B substituting for Ge or Si at the C49-TiSi₂(010)/Si₀.₅Ge₀.₅(001) interface, 1.62×10¹⁴/cm²
functional: r²SCAN
remark: another sort of site lies lower; an idealized interface; this method failed its lab check
energy relative to the main interface site (in place of Ge, in the interior of Si0.5Ge0.5): 0.41 eV
energy relative to the main interface site (in place of Si, in the interior of Si0.5Ge0.5): 0.37 eV
energy relative to the main interface site (in place of Si, in the sixth atomic layer of Si0.5Ge0.5): 0.26 eV
energy relative to the main interface site (in place of Ge, in the third atomic layer of Si0.5Ge0.5): 0.07 eV
energy relative to the main interface site (in place of Si, in the third atomic layer of Si0.5Ge0.5): 0.00 eV
energy relative to the main interface site (in place of Si, in the second atomic layer of Si0.5Ge0.5): 0.05 eV

Be in place of Ge or Si at the interface of Si on Si0.75Ge0.25(001), 1.66×10¹⁴ per cm²
functional: HSE
remark: the alloy is an ordered stand-in
energy relative to the main interface site (in place of Si, in the interior of Si0.75Ge0.25): 0.00 eV
energy relative to the main interface site (in place of Si, in the third atomic layer of Si0.75Ge0.25): 0.00 eV
energy relative to the main interface site (in place of Si, in the second atomic layer of Si0.75Ge0.25): 0.02 eV
energy relative to the main interface site (in place of Si, in the interior of Si): 0.31 eV

H as an interstitial at the interface of NiSi(100) on Si(111), 1.3×10¹⁴ per cm²
functional: HSE
remark: the contact is strongly strained; an idealized interface; the same calculation in r2SCAN failed its lab check
energy relative to the main interface site (as an interstitial, in the interior of Si): 1.44 eV
energy relative to the main interface site (as an interstitial, in the interface): 0.00 eV
energy relative to the main interface site (in place of Si, in the second atomic layer of Si): 0.04 eV
energy relative to the main interface site (as an interstitial, in the interior of NiSi): 0.56 eV

indium substituting for silicon at the Ag(111)/Si(111) interface, 1.95×10¹⁴/cm²
functional: r²SCAN
remark: another sort of site lies lower; a lone dopant may differ; an idealized interface; this method failed its lab check
energy relative to the main interface site (in place of Ag, in the second atomic layer of Ag): -1.10 eV
energy relative to the main interface site (in place of Ag, in the interior of Ag): -1.03 eV

NiAl(001)/GaAs(001) heterojunction with Zn replacing Ga at the interface, 1.56×10¹⁴/cm²
functional: r²SCAN
remark: a nearly equal site gives another shift; a lone dopant may differ; an idealized interface; this method failed its lab check on Si and Ge
energy relative to the main interface site (in place of Ga, in the interior of GaAs): 0.61 eV
energy relative to the main interface site (in place of Ga, in the sixth atomic layer of GaAs): 0.47 eV
energy relative to the main interface site (in place of Ga, in the fourth atomic layer of GaAs): 0.32 eV
energy relative to the main interface site (in place of Ga, in the second atomic layer of GaAs): 0.00 eV

Fe substituting for Al or Ga at the Al₀.₂₅Ga₀.₇₅N/GaN(0001) interface, 2.85×10¹⁴/cm²
functional: HSE
energy relative to the main interface site (in place of Ga, in the interior of GaN): 0.02 eV
energy relative to the main interface site (in place of Ga, in the first atomic layer of GaN): 0.01 eV
energy relative to the main interface site (in place of Ga, in the second atomic layer of Al0.25Ga0.75N): 0.00 eV
energy relative to the main interface site (in place of Ga, in the interior of Al0.25Ga0.75N): 0.00 eV

Si in place of Al or Ga at the interface of Al0.25Ga0.75N on GaN(0001), 2.85×10¹⁴ per cm²
functional: r²SCAN
energy relative to the main interface site (in place of Ga, in the interior of GaN): -0.04 eV
energy relative to the main interface site (in place of Ga, in the fifth atomic layer of GaN): -0.01 eV
energy relative to the main interface site (in place of Ga, in the third atomic layer of GaN): 0.00 eV
energy relative to the main interface site (in place of Ga, in the first atomic layer of GaN): 0.01 eV
energy relative to the main interface site (in place of Al, in the second atomic layer of Al0.25Ga0.75N): 0.01 eV
energy relative to the main interface site (in place of Al, in the interior of Al0.25Ga0.75N): 0.00 eV

Si in place of In at the interface of TiN(001) on InP(001), 1.43×10¹⁴ per cm²
functional: r²SCAN
remark: an idealized interface; this method failed its lab check on Si and Ge
energy relative to the main interface site (in place of In, in the sixth atomic layer of InP): 0.50 eV
energy relative to the main interface site (in place of In, in the fourth atomic layer of InP): 0.00 eV
energy relative to the main interface site (in place of In, in the second atomic layer of InP): 0.27 eV

La in place of Ti at the interface of TiSi(010) on Si(110), 1.59×10¹⁴ per cm²
functional: HSE
remark: the contact is strongly strained; a lone dopant may differ; an idealized interface; the same calculation in r2SCAN failed its lab check
energy relative to the main interface site (in place of Si, in the first atomic layer of Si): -0.02 eV
energy relative to the main interface site (in place of Ti, in the second atomic layer of TiSi): 0.00 eV
energy relative to the main interface site (in place of Ti, in the interior of TiSi): 2.97 eV

Y replacing Ti at the interface between C49-TiSi₂(010) and Si(001), 1.69×10¹⁴/cm²
functional: HSE
remark: the contact is strongly strained; a lone dopant may differ; an idealized interface; the same calculation in r2SCAN failed its lab check
energy relative to the main interface site (in place of Ti, in the second atomic layer of C49-TiSi2): 0.00 eV
energy relative to the main interface site (in place of Ti, in the interior of C49-TiSi2): 1.60 eV

TiN(001)/InP(001) heterojunction with Al replacing In at the interface, 1.43×10¹⁴/cm²
functional: HSE
remark: an idealized interface; the same calculation in r2SCAN failed its lab check on Si and Ge
energy relative to the main interface site (in place of In, in the interior of InP): 0.20 eV
energy relative to the main interface site (in place of In, in the fourth atomic layer of InP): 0.00 eV

Cd substituting for Ga or In at the In₀.₅Ga₀.₅P/GaAs(001) interface, 1.56×10¹⁴/cm²
functional: r²SCAN
energy relative to the main interface site (in place of Ga, in the interior of GaAs): 0.10 eV
energy relative to the main interface site (in place of Ga, in the eighth atomic layer of GaAs): 0.10 eV
energy relative to the main interface site (in place of Ga, in the fourth atomic layer of GaAs): 0.05 eV
energy relative to the main interface site (in place of Ga, in the second atomic layer of GaAs): 0.04 eV
energy relative to the main interface site (in place of In, in the first atomic layer of In0.5Ga0.5P): 0.11 eV
energy relative to the main interface site (in place of Ga, in the first atomic layer of In0.5Ga0.5P): 0.00 eV

interstitial oxygen at the interface of germanium grown on (111)-oriented silicon, 1.95×10¹⁴/cm²
functional: r²SCAN
energy relative to the main interface site (as an interstitial, in the interior of Si): 0.01 eV
energy relative to the main interface site (as an interstitial, in the interface): 0.00 eV
energy relative to the main interface site (as an interstitial, in the interior of Ge): 1.39 eV

nitrogen substituting for silicon at the Al(001)/Si(001) interface, 1.69×10¹⁴/cm²
functional: HSE
remark: another sort of site lies lower; the contact is strongly strained; a lone dopant may differ; an idealized interface; the same calculation in r2SCAN failed its lab check
energy relative to the main interface site (in place of Si, in the interior of Si): 2.56 eV
energy relative to the main interface site (in place of Si, in the third atomic layer of Si): 1.65 eV
energy relative to the main interface site (in place of Si, in the first atomic layer of Si): 0.00 eV
energy relative to the main interface site (as an interstitial, in the interface): -0.14 eV

Cd in place of Al or Ga at the interface of AlAs on GaAs(001), 1.56×10¹⁴ per cm²
functional: HSE
energy relative to the main interface site (in place of Ga, in the interior of GaAs): -0.03 eV
energy relative to the main interface site (in place of Ga, in the second atomic layer of GaAs): 0.00 eV
energy relative to the main interface site (in place of Al, in the first atomic layer of AlAs): 0.00 eV
energy relative to the main interface site (in place of Al, in the interior of AlAs): 0.07 eV

N in place of Si at the interface of NiSi(001) on Si(001), 1.12×10¹⁴ per cm²
functional: r²SCAN
remark: another sort of site lies lower; a nearly equal site gives another shift; the contact is strongly strained; an idealized interface; this method failed its lab check
energy relative to the main interface site (as an interstitial, in the interface): -0.29 eV
energy relative to the main interface site (in place of Ni, in the interior of NiSi): 1.66 eV
energy relative to the main interface site (in place of Si, in the interior of NiSi): 4.07 eV

NiSi(101)/Si(111) interface with interstitial Cu, 1.95×10¹⁴/cm²
functional: HSE
remark: another sort of site lies lower; a lone dopant may differ; an idealized interface; the same calculation in r2SCAN failed its lab check
energy relative to the main interface site (as an interstitial, in the interior of Si): 1.83 eV
energy relative to the main interface site (as an interstitial, in the interface): 0.00 eV
energy relative to the main interface site (as an interstitial, in the interior of NiSi): 1.90 eV

arsenic impurity on the Si site at the Si(001)/SiO₂ interface, structural model including a dimer, 1.69×10¹⁴/cm²
functional: r²SCAN
remark: energies inside the oxide are probably several eV too high; an idealized interface; this method failed its lab check
energy relative to the main interface site (in place of Si, in the interior of Si): 0.10 eV
energy relative to the main interface site (in place of Si, in the sixth atomic layer of Si): 0.14 eV
energy relative to the main interface site (in place of Si, in the third atomic layer of Si): 0.14 eV
energy relative to the main interface site (in place of Si, in the second atomic layer of Si): 0.00 eV
energy relative to the main interface site (in place of Si, in the first atomic layer of Si): 1.49 eV
energy relative to the main interface site (in place of Si, in the interior of SiO2): 6.49 eV

Sc_Ti substitutional defect at the C54 TiSi₂(311)/Si(111) interface, 1.3×10¹⁴/cm²
functional: r²SCAN
remark: the contact is strongly strained; an idealized interface; this method failed its lab check
energy relative to the main interface site (as an interstitial, in the interior of Si): 3.14 eV
energy relative to the main interface site (in place of Ti, in the first atomic layer of C54-TiSi2): 0.00 eV
energy relative to the main interface site (in place of Ti, in the interior of C54-TiSi2): 0.62 eV

Sn in place of Ge at the interface of NiGe(010) on Ge(001), 1.55×10¹⁴ per cm²
functional: r²SCAN
remark: an idealized interface; this method failed its lab check
energy relative to the main interface site (in place of Ge, in the interior of NiGe): 0.38 eV

B replacing Si at the interface between Si(110) and SiO₂, abrupt interface structure, 1.59×10¹⁴/cm²
functional: HSE
remark: a nearly equal site gives another shift; energies inside the insulator are largely the cost of charging the slab; an idealized interface; this method failed its lab check
energy relative to the main interface site (in place of Si, in the interior of Si): 0.05 eV
energy relative to the main interface site (in place of Si, in the third atomic layer of Si): 0.01 eV
energy relative to the main interface site (in place of Si, in the second atomic layer of Si): 0.00 eV

Se in place of Ge or Si at the interface of Ge on Si0.25Ge0.75(001), 1.59×10¹⁴ per cm²
functional: r²SCAN
remark: the alloy is an ordered stand-in
energy relative to the main interface site (in place of Ge, in the first atomic layer of Ge): 0.09 eV
energy relative to the main interface site (in place of Ge, in the interior of Ge): 0.11 eV

Bi on the shared Ge/Si sublattice at the interface of PtSi(110) with Si₀.₅Ge₀.₅(111), 1.25×10¹⁴/cm²
functional: r²SCAN
remark: a lone dopant may differ; an idealized interface; this method failed its lab check
energy relative to the main interface site (in place of Ge, in the first atomic layer of Si0.5Ge0.5): 0.00 eV
energy relative to the main interface site (in place of Si, in the first atomic layer of Si0.5Ge0.5): 0.07 eV
energy relative to the main interface site (in place of Si, in the interior of PtSi): 2.02 eV

O in place of C at the interface of TiC(111) on 4H-SiC(0001), 3.05×10¹⁴ per cm²
functional: HSE
remark: a lone dopant may differ; an idealized interface; the same calculation in r2SCAN failed its lab check on Si and Ge
energy relative to the main interface site (in place of C, in the interior of 4H-SiC): 3.46 eV
energy relative to the main interface site (in place of C, in the fourth atomic layer of 4H-SiC): 3.67 eV
energy relative to the main interface site (in place of C, in the second atomic layer of TiC): 0.00 eV
energy relative to the main interface site (in place of C, in the interior of TiC): -0.68 eV

ZrSi(001)/Si(111) interface with Sb substituted for Si, 1.95×10¹⁴/cm²
functional: r²SCAN
remark: the contact is strongly strained; an idealized interface; this method failed its lab check
energy relative to the main interface site (in place of Si, in the interior of Si): 0.96 eV
energy relative to the main interface site (in place of Si, in the sixth atomic layer of Si): 0.93 eV
energy relative to the main interface site (in place of Si, in the third atomic layer of Si): 0.72 eV
energy relative to the main interface site (in place of Si, in the second atomic layer of Si): 0.48 eV
energy relative to the main interface site (in place of Si, in the first atomic layer of Si): 0.00 eV
energy relative to the main interface site (in place of Si, in the first atomic layer of ZrSi): 0.58 eV

Y₃Si₅(0001)/Si(111) interface with Ga substituted for Si, 1.3×10¹⁴/cm²
functional: r²SCAN
remark: a nearly equal site gives another shift; an idealized interface; this method failed its lab check
energy relative to the main interface site (in place of Si, in the second atomic layer of Y3Si5): 0.06 eV
energy relative to the main interface site (in place of Si, in the interior of Y3Si5): -0.07 eV

Ru_Ni substitutional defect at the interface between NiSi(100) and Si(111), 1.3×10¹⁴/cm²
functional: r²SCAN
remark: the contact is strongly strained; an idealized interface; this method failed its lab check
energy relative to the main interface site (in place of Si, in the interior of Si): 2.69 eV
energy relative to the main interface site (in place of Ni, in the first atomic layer of NiSi): 0.00 eV
energy relative to the main interface site (in place of Ni, in the fourth atomic layer of NiSi): 0.21 eV
energy relative to the main interface site (in place of Ni, in the interior of NiSi): 0.42 eV

NiSi(212)/Si(001) interface with Ge substituted for Si, 1.69×10¹⁴/cm²
functional: HSE
remark: the contact is strongly strained; an idealized interface; the same calculation in r2SCAN failed its lab check
energy relative to the main interface site (in place of Si, in the interior of Si): 0.05 eV
energy relative to the main interface site (in place of Si, in the third atomic layer of Si): 0.00 eV
energy relative to the main interface site (in place of Si, in the second atomic layer of Si): 0.02 eV
energy relative to the main interface site (in place of Si, in the interior of NiSi): 0.39 eV

W in place of Ni at the interface of NiSi2(110) on Si(110), 1.59×10¹⁴ per cm²
functional: r²SCAN
remark: another sort of site lies lower; a nearly equal site gives another shift; an idealized interface; this method failed its lab check
energy relative to the main interface site (as an interstitial, in the interior of Si): 2.12 eV
energy relative to the main interface site (in place of Ni, in the first atomic layer of NiSi2): 0.10 eV
energy relative to the main interface site (in place of Si, in the first atomic layer of NiSi2): -0.35 eV
energy relative to the main interface site (as an interstitial, in the interface): -0.36 eV
energy relative to the main interface site (in place of Ni, in the second atomic layer of NiSi2): 0.00 eV
energy relative to the main interface site (in place of Ni, in the interior of NiSi2): -0.24 eV

Si/Si₀.₇₅Ge₀.₂₅(001) heterostructure with S replacing an interfacial Ge or Si atom, 1.66×10¹⁴/cm²
functional: HSE
remark: the alloy is an ordered stand-in
energy relative to the main interface site (in place of Ge, in the interior of Si0.75Ge0.25): -0.01 eV
energy relative to the main interface site (in place of Ge, in the third atomic layer of Si0.75Ge0.25): 0.00 eV
energy relative to the main interface site (in place of Ge, in the second atomic layer of Si0.75Ge0.25): 0.00 eV
energy relative to the main interface site (in place of Si, in the interior of Si): 0.06 eV

Te substituting for Ge or Si at the interface between Si₀.₅Ge₀.₅ and the Ge(001) substrate, 1.55×10¹⁴/cm²
functional: r²SCAN
remark: the alloy is an ordered stand-in
energy relative to the main interface site (in place of Ge, in the interior of Si0.5Ge0.5): -0.07 eV

Be substituting for Al or In at the In₀.₅Al₀.₅As/InP(001) interface, 1.43×10¹⁴/cm²
functional: HSE
energy relative to the main interface site (in place of In, in the interior of InP): 0.18 eV
energy relative to the main interface site (in place of In, in the first atomic layer of InP): 0.06 eV
energy relative to the main interface site (in place of Al, in the second atomic layer of In0.5Al0.5As): 0.00 eV
energy relative to the main interface site (in place of Al, in the interior of In0.5Al0.5As): 0.03 eV